Simulation summary

Q: What does r2SCAN on r2SCAN+rVV10 geometries give for a surface N atom (bonded to H and Si, and to C of the adsorbate; 0.3 Å below the adsorbate-free surface's top heavy atom) beside reacted W(CO)6 (inserted into a surface Si-N bond) on amorphous Si3N4 with areal densities of 4.3 × 10¹⁴ NH2/cm² and 4.3 × 10¹⁴ NH/cm² (θ = 0.86 nm⁻²) (remark: one small patch, and a learned potential made the glass; the surface is metastable, as it has a lower form; other products may be lower)?
A: The ground-state q_Bader(N) is -1.61 e and the net Bader charge of the core-ionized nitrogen atom, core-hole charge included is -1.39 e.

Task: estimate the r2SCAN on r2SCAN+rVV10 geometries result for an N atom (in C6H15HfN2; bonded to 2 C and Hf; accepting an H bond from O) of the adsorbed product of the step O-Hf(NEtMe)3* → O-Hf(NEtMe)(NMeCHMe)* + HNEtMe (earlier: Hf(NEtMe)4 binds at O-H and loses NEtMe as HNEtMe) on α-cristobalite SiO2(101) surface with 4.9 single silanol groups per nm² (θ = 0.61 nm⁻²) (remark: the product may have lower forms).
Answer: ground-state q_Bader(N) -1.29 e, net Bader charge of the core-ionized nitrogen atom, core-hole charge included -1.20 e and Bader electron gain ΔN of the adsorbate in response to core ionization (overestimates the transferred charge) 0.18

Q: What does r2SCAN on r2SCAN+rVV10 geometries give for a surface N atom (bonded to H and 3 Ti, and to Hf of the adsorbate; 0.1 Å above the adsorbate-free surface's top heavy atom; one of 2 alike) beside the adsorbed product of the step N-H* + Hf(NMe2)4 → N-Hf(NMe2)3* + HNMe2 on TiN(111), with a full layer of NH in the places of the next N (coverage 1.08 per nm²) (remark: an idealized termination; the product may have lower forms)?
A: The ground-state q_Bader(N) is -1.57 e, the net Bader charge of the core-ionized nitrogen atom, core-hole charge included is -1.38 e and the CLS_max − CLS_min for N 1s over like atoms (initial state) is 0.06 eV.

Task: estimate the r2SCAN result for a N interstitial defect (N_i) in cubic aluminum (Fm-3m) (energetically preferred site, N with 4 neighboring Al).
Answer: N Bader charge -2.45 e and N Bader volume 14.9 Å3

Q: What does r2SCAN give for As replacing Al (AsAl) in aluminum nitride (q = +2)?
A: The N Bader charge (mean of 4 atoms, 1.8 Å from defect centre) is -1.98 e, the Bader charge on a single N atom at 3.1 Å from the defect centre is -2.39 e, the Al Bader charge (mean of 10 atoms, 3.1 Å from defect centre) is 2.40 e and the Al Bader charge (mean of 2 atoms, 3.2 Å from defect centre) is 2.40 e.

Task: estimate the r2SCAN on r2SCAN+rVV10 geometries result for an N atom (bonded to 2 H and N, and to Mo of the surface; one of 2 alike) of intact adsorbed N2H4 on clean Mo(110) (θ = 0.89 nm⁻²).
Answer: ground-state q_Bader(N) -0.86 e, net Bader charge of the core-ionized nitrogen atom, core-hole charge included -1.07 e and Bader electron gain ΔN of the adsorbate in response to core ionization (overestimates the transferred charge) 0.69

Task: estimate the r2SCAN on r2SCAN+rVV10 geometries result for an N atom (bonded to 2 Si and Ge; one of 2 alike) of gaseous bis(bis(trimethylsilyl)amido)germanium (Ge(hmds)2) (free molecule).
Answer: ground-state q_Bader(N) -2.07 e and net Bader charge of the core-ionized nitrogen atom, core-hole charge included -1.61 e

Q: What does r2SCAN on r2SCAN+rVV10 geometries give for an N atom (bonded to 2 C and Zr; accepting an H bond from O) of intact adsorbed Zr(NMe2)4 on amorphous HfO2 with 6.7 OH per nm² (coverage 0.84 per nm²) (remark: one small patch, and a learned potential made the glass; at best metastable, as a reacted form is lower; a bond of the surface opens)?
A: The ground-state q_Bader(N) is -1.31 e, the net Bader charge of the core-ionized nitrogen atom, core-hole charge included is -1.21 e and the Bader electron gain ΔN of the adsorbate in response to core ionization (overestimates the transferred charge) is 0.13.

Q: What does r2SCAN give for an O–vacancy defect pair (ON–VSi) in sinoite (disilicon dinitride oxide) (charge +1, atom: N with 1 N at 1.27 Å and 1 O at 1.33 Å, part of the defect)?
A: The N Bader charge q (ground state) is 0.23 e.

Q: What does r2SCAN on r2SCAN+rVV10 geometries give for an N atom (bonded to 2 C and Zr, and to Ru of the surface; one of 3 alike) of intact adsorbed Zr(NMe2)4 on bare Ru(0001) (coverage 0.99 per nm²)?
A: The ground-state q_Bader(N) is -1.22 e, the net Bader charge of the core-ionized nitrogen atom, core-hole charge included is -1.20 e, the Bader electron gain ΔN of the adsorbate in response to core ionization (overestimates the transferred charge) is 0.66 and the CLS_max − CLS_min for N 1s over like atoms (initial state) is 0.08 eV.

Q: What does r2SCAN on r2SCAN+rVV10 geometries give for an N atom (in F2N; bonded to 2 F, and to Si of the surface) of reacted NF3 (split into F2N (on Si) and F (on Si)) on (111) face of silicon whose topmost atoms each carry a single hydrogen atom (θ = 0.87 nm⁻²) (remark: other products may be lower)?
A: The ground-state q_Bader(N) is -0.11 e.

Task: estimate the r2SCAN result for an extra N atom in amorphous MoN (in one cell, at the highest saddle of the easiest endless path, with nearby atoms Mo 1.86, Mo 2.03, Mo 2.26 Å away) (remark: a learned potential made the glass).
Answer: net Bader charge of the nitrogen atom -1.11 e, approximate partial molar volume of nitrogen (per atom) 5.6 Å3 and maximum atomic displacement in the host (occurring for N) 1.66 Å

Task: estimate the r2SCAN result for N on Se's site at the intrinsic stacking fault on (111) in cubic zinc(II) selenide (F-43m) (q = -1).
Answer: QTAIM charge of N in the site adjacent to the fault plane -1.48 e, dNN(N), site closest to fault plane 1.963 Å, net atomic charge of N from Bader analysis, far from the fault -1.47 e and distance between N and its closest neighboring atom, far from the fault 1.963 Å

Task: estimate the r2SCAN on r2SCAN+rVV10 geometries result for a surface N atom (bonded to H and 3 Ga; donating an H bond to F; 1.6 Å below the surface's top heavy atom; one of 6 alike) of GaN(10-10), with one F on each top Ga and one H on each top N.
Answer: ground-state q_Bader(N) -1.52 e and net Bader charge of the core-ionized nitrogen atom, core-hole charge included -1.34 e

Task: estimate the r2SCAN result for C replacing N (CN) in cubic boron nitride (F-43m) (charge -1, atom: N with 4 B at 1.54 to 1.59 Å, 2.6 Å from the defect).
Answer: N Bader charge q (ground state) -2.20 e and defect-induced change in the Bader charge on nitrogen -0.01 e

Task: estimate the r2SCAN on r2SCAN+rVV10 geometries result for an N atom (bonded to H and 2 C) of gaseous N,N'-diisopropylformamidine (HiPr-fmd) (free molecule).
Answer: ground-state q_Bader(N) -1.27 e and net Bader charge of the core-ionized nitrogen atom, core-hole charge included -1.20 e